Simulation summary

Q: What does DFT-r2SCAN give for Ba3Sc10Ru8 in P4/mmm?
A: The surface energy of the lowest termination of the easiest face is 0.29 J/m² and the work function of the lowest termination of the easiest face is 2.30 eV.

Q: What does DFT-r2SCAN give for Ba<sub>3</sub>MgAu<sub>4</sub> in Cmcm, orthorhombic?
A: The surface energy of the lowest termination of the easiest face is 0.36 J/m² and the work function of the lowest termination of the easiest face is 2.14 eV.

Task: estimate the DFT-r2SCAN result for CaGe in Cmcm, orthorhombic.
Answer: surface energy of the lowest termination of the easiest face 0.53 J/m² and work function of the lowest termination of the easiest face 2.00 eV

Q: What does DFT-r2SCAN give for Sc<sub>3</sub>NbO in Pm-3m, cubic?
A: The surface energy of the lowest termination of the easiest face is 0.75 J/m² and the work function of the lowest termination of the easiest face is 2.79 eV.

Task: estimate the DFT-r2SCAN result for Ba<sub>3</sub>Ta<sub>4</sub>O<sub>12</sub> in I4/mmm, tetragonal.
Answer: surface energy of the lowest termination of the easiest face 0.51 J/m² and work function of the lowest termination of the easiest face 1.37 eV

Q: What does r²SCAN+rVV10 give for La2SbTe in R-3m?
A: The surface energy of the lowest termination of the easiest face is 0.64 J/m² and the work function of the lowest termination of the easiest face is 3.01 eV.

Q: What does r²SCAN+rVV10 give for La<sub>2</sub>NI<sub>2</sub> in R-3m, rhombohedral?
A: The surface energy of the lowest termination of the easiest face is 0.12 J/m² and the work function of the lowest termination of the easiest face is 4.55 eV.

Task: estimate the r²SCAN+rVV10 result for BaY2O2 in I4/mmm.
Answer: surface energy of the lowest termination of the easiest face 0.58 J/m² and work function of the lowest termination of the easiest face 2.94 eV